Simulation summary

According to r2SCAN, Mo₅CrSi₂ in P4̄m2, No. 115 has a density of states within about 0.4 eV of the Fermi level of 0.521 states/eV per atom.

According to r2SCAN+SOC, a neutral Ta vacancy in TiTaCN in R3m (28-atom cell) has a density of states within about 0.4 eV of the Fermi level of 0.261 states/eV per atom.

According to LDA, Mo substituting for Nb in HfNbW2C3 in R3m (1 in 4) has a density of states within about 0.4 eV of the Fermi level of 0.340 states/eV per atom.

At the PBE+D3(BJ) level, NbWS4 in Pmmn (remark: doubtful) shows a density of states within about 0.4 eV of the Fermi level of 0.427 states/eV per atom.

At the PBEsol level, Co substituting for Pt in pyrite-type PtSb2 in Pa-3 (1 in 8) shows a density of states within about 0.4 eV of the Fermi level of 0.286 states/eV per atom.

According to PBEsol, NbTiSi₂ in Immm, No. 71 (with +0.5% equibiaxial strain parallel to (001) in the ordered crystal's frame) has a density of states within about 0.4 eV of the Fermi level of 0.518 states/eV per atom.

According to PBEsol, a neutral Ti-on-Ba antisite in Ba2TiMoO6 in P4/mmm (30-atom cell) has a density of states within about 0.4 eV of the Fermi level of 0.394 states/eV per atom.

At the PW91 level, C15 HfFe2 in Fd-3m shows a density of states within about 0.4 eV of the Fermi level of 0.814 states/eV per atom, a spin polarisation near the Fermi level of -8.31 % and a largest spin moment on one atom of 1.876 μB.

At the PBE level, Li15Si4 in I-43d (remark: doubtful) shows a density of states within about 0.4 eV of the Fermi level of 0.246 states/eV per atom.

According to PBE+D3(BJ), the point defect Cl_S (site 3 of 4) in NbW₂S₄Se₂ in Cm, No. 8 (12.5% Cl-doped) has a density of states within about 0.4 eV of the Fermi level of 0.186 states/eV per atom.

At the WC level, the point defect Zn_Au in Al₅AuW₂ in P4/mmm, No. 123 (1/4 substitution) shows a density of states within about 0.4 eV of the Fermi level of 0.269 states/eV per atom.

According to r2SCAN, the point defect Sc_Y in Pt₅Y in P6/mmm, No. 191 (1/6 substitution) has a density of states within about 0.4 eV of the Fermi level of 0.635 states/eV per atom.